Computed values

r²SCAN gives ScIr2Sn2 [P-3m1] a net moment of 0.00 μB/atom.